Simulation summary

Within PBEsol, Mn2Fe4SnSi [P4/nmm] (2 + 2 superlattice) (remark: doubtful: the average over energy may be far from the value at the Fermi level itself, and can even change the other way) is found to have a spin polarization near the Fermi level of 53.87 %.

tetragonal CoFeGe2Mn4 [P-4m2, #115] ((2,2) superlattice) was studied in optB86b-vdW (remark: doubtful: the average over energy may be far from the value at the Fermi level itself, and can even change the other way), where its spin polarization near the Fermi level equals 58.44 %.

Within LDA, rhombohedral GeO2V [R-3m, #166] (remark: doubtful: the result may owe much to the strain of another method's geometry) is found to have a spin polarization near the Fermi level of 60.49 % and a maximum atom-resolved spin moment of 1.540 μ_B.

tetragonal samarium oxide bromide (SmOBr) [P4/nmm, #129] was studied in rev-vdW-DF2, where its spin polarization near the Fermi level equals 99.99 % and its maximum atom-resolved spin moment equals 5.042 μ_B.

tetragonal CdMg4Ti2Zn [P4/mmm, #123] ((1,1) superlattice) was studied in PBEsol (remark: not the ground state; doubtful), where its spin polarization near the Fermi level equals 1.14 % and its maximum atom-resolved spin moment equals 0.807 μ_B.

tetragonal AgFeY2 [P4/mmm, #123] was studied in PBEsol (remark: doubtful), where its spin polarization near the Fermi level equals -30.20 %.

orthorhombic BaEuGeSi3Zn4 [Amm2, #38] ((1,1) superlattice) was studied in r2SCAN, where its spin polarization near the Fermi level equals 58.28 % and its maximum atom-resolved spin moment equals 6.897 μ_B.

Within AM05, tetragonal Al2CoIr [P4/mmm, #123] ((1,1) superlattice) is found to have a spin polarization near the Fermi level of 5.76 % and a maximum atom-resolved spin moment of 0.176 μ_B.